Simulation summary

the gadolinium platinum aluminum silicide Gd2PtAl6Si4 [R-3m, #166] was studied in r2SCAN, where its magnetisation equals 0.65 T and its spin polarisation at Fermi level equals 9 %.